Cs2Pa3OsO12 [R-3m] | DFT-r2SCAN | number of electrons in occupied 5d states per Os atom: 4.7 | osmium 5d band centre (filled states only, Fermi level at zero): -6.43 eV | number of electrons in occupied 2p states per O atom: 4.7 | oxygen 2p band centre (filled states only, Fermi level at zero): -3.23 eV
Sc2NiZn16 [R3m] | DFT-r2SCAN | ε′(633 nm): -0.62 | imaginary permittivity ε″ at 633 nm: 21